DFT results

| compound | symmetry | case | method | remark | result | observed |
|---|---|---|---|---|---|---|
| fcc cobalt | - | - | r²SCAN | - | cell parameter a 3.514 Å | a = 3.552 Å (α, fcc, phase stable above 400 C) |
| delta′-Al3Li (111) surface | Pm-3m, #221 | 14.0 Å film | PET-OMat-S (machine-learned potential) | - | surface energy per unit area 0.73 J/m^2 | - |
| La2C2IBr | - | neutral Br antisite on the I site in a sheet, 24-atom cell | LDA | - | density of electronic states g(E) within roughly 0.4 eV on either side of the Fermi level 0.247 states/eV per atom | - |
| monoclinic ZrHf2S6 | C2/m, #12 | atomically thin sheet, 1 layer | HSE06@PBE | - | E_vac − E_CBM 4.80 eV | - |
| cubic HgMgLu4S8 | F-43m, #216 | - | SevenNet-l3i5 (machine-learned potential) | - | volume 24.2 Å³ per atom | - |
| trigonal MgCdTe2 (11-20) surface | P3m1, #156 | 6.9 Å film | LDA | - | surface energy per unit area 0.40 J/m^2 | - |
| rhombohedral GST124 (10-11) surface | R-3m, #166 | 11.0 Å film | PBEsol | - | surface energy per unit area 0.34 J/m^2 | - |
| tetragonal NbTa4C5 | I4/mmm, #139 | - | SevenNet-l3i5 (machine-learned potential) | - | Voigt–Reuss–Hill shear modulus 158.7 GPa; Hill-averaged Young's modulus 408.6 GPa; C11 520.2 GPa; C12 286.7 GPa; C13 151.8 GPa; C33 659.6 GPa | - |
| hexagonal molybdenum phosphide (11-20) surface | - | 6.5 Å film | PET-OMAD-S (machine-learned potential) | - | surface energy per unit area 2.52 J/m^2 | - |
| CSi5 | P-6m2 | neutral Si-on-C antisite, 36-atom cell, C-rich | PBEsol | - | defect formation energy -2.07 eV | - |
| monoclinic AlTi4Si4Ge3 | C2, #5 | - | PET-OMat-S (machine-learned potential) | - | Voigt–Reuss–Hill shear modulus 84.29 GPa; Hill-averaged Young's modulus 204.9 GPa; highest zone-center phonon frequency of the computed cell 383.8 cm-1; mixing energy relative to TiSiGe and TiAlSi in the Fdd2 structure -10.39 meV atom⁻¹; polycrystalline Poisson's ratio ν (Hill average) 0.215; polycrystalline P-wave velocity 6.813 km s⁻¹ | - |
| CoFe | P21/m | - | PBEsol | - | magnetic moment per atom 2.15 μ_B/atom | CoFe (Pm-3m): saturation moment per atom = 2.5 μB (0 K) |
| InScN2 | - | (110) thin film, about 9 Å thick ({100} on the underlying cubic axes) | HSEsol | - | E_vac − E_CBM 3.44 eV | - |
| CuI | P4/nmm | - | GLLB-SC | - | direction-averaged hole mass m_h (harmonic mean) 0.508 m_0 | CuI (γ, F-43m): hole mass = 1.4 m_e |
| trigonal GaInPSb (11-20) surface | P3m1, #156 | 8.4 Å film | LDA | - | calculated electronic band gap 1.08 eV | - |
| Ni2Cu3 | Immm | - | PBEsol | - | magnetic moment per atom 0.10 μ_B/atom | - |
| monoclinic As2Sb2SeTe5 | Pm, #6 | atomically thin sheet, 2 layers | PBEsol+D3(BJ) | doubtful | ionization potential 4.53 eV | - |
| rhombohedral germanium selenide | - | atomically thin sheet, 5 layers | rev-vdW-DF2 | - | mean NN distance 2.608 Å; thickness between the outermost atoms 16.16 Å; average layer spacing d_avg 3.695 Å | - |
| C40 tantalum disilicide (0001) surface | - | 4.4 Å film | PET-OMAD-S (machine-learned potential) | - | surface energy per unit area 2.22 J/m^2 | - |
| rhombohedral BiYSSe2 | R3m, #160 | atomically thin sheet, 2 layers | PBE+D3(BJ) | - | energy of cleavage 0.43 J/m^2 | - |
| trigonal TiGe3O8 | P3m1, #156 | - | MACE-MPA-0 (machine-learned potential) | doubtful: the cell and its end members may not have kept one structure | mixing energy relative to TiO2 and GeO2 in the P63/mmc structure -15.38 meV atom⁻¹ | - |
| tetragonal Ni2NH | P-4m2, #115 | - | PBEsol | - | cell parameter a 2.621 Å; cell length c 4.690 Å | - |
| hexagonal Bi4AgCoHf12 | P-62m, #189 | - | MACE-MPA-0 (machine-learned potential) | - | Debye temperature Θ_D from the average sound velocity 223.1 K | - |
| 1T-titanium diselenide | P-3m1, #164 | atomically thin sheet, 4 layers | PBE+D3(BJ) | - | density of electronic states g(E) within roughly 0.2 eV on either side of the Fermi level 0.306 states/eV per atom | - |